When the reaction CO* → C* + O* on Ru(0001) precovered with 9.8 CO per nm² (1.02 nm² cell) is calculated with harmonic transition-state theory on optB88-vdW//rev-vdW-DF2 (remark: the same calculation in rev-vdW-DF2 missed its lab check on clean surfaces' barriers), the log10 of the rate constant of the forward reaction in s⁻¹ at 200 °C is -14.1, the log10 of the rate constant of the forward reaction in s⁻¹ at 300 °C is -9.5, the log10 of the rate constant of the forward reaction in s⁻¹ at 400 °C is -6.2, the log10 of the reverse rate constant in s⁻¹ at 300 °C, per site at unit coverages is -4.1 and the log10(reaction probability per collision from the gas) at 300 °C, site blocking by the layer ignored is -11.4.